Formula  Case  Functional  Remark  In 1s BE shift (initial state only) vs. mean In BE of the defect-free film [eV]  Initial-state In 1s core-level binding energy shift relative to the same atom in the defect-free structure [eV]
amorphous In-Ga oxide (In:Ga = 1:2)  In atom (bonded to 5 O; 3.31 Å from the defect) at an O vacancy (charge 0; the missing O was bonded to 3 Ga; nearest metals Ga at 1.6 Å, Ga at 2.0 Å, Ga at 2.1 Å, In at 3.3 Å and Ga at 3.4 Å)  r²SCAN  not checked against measurements; a learned potential made the glass; includes a lasting rearrangement of the glass; with the core hole its sign may differ  0.38  0.14